First-principles data

With r2SCAN ΔSCF on r2SCAN+rVV10 geometries, we obtain for a C atom (in C6H18HfN3; bonded to 3 H and N; one of 6 alike) of the adsorbed product of the step Hf(NMe2)4 → Hf(NMe2)3* + NMe2* on clean (-111)-oriented monoclinic ZrO2 surface (adsorbate coverage of 0.75 per nm²) (remark: its lab check passed, but had no case like this; the product may have lower forms) a core-level C 1s binding energy (from the vacuum level of the adsorbate-free surface, calibrated to one measured line) of 290.79 eV.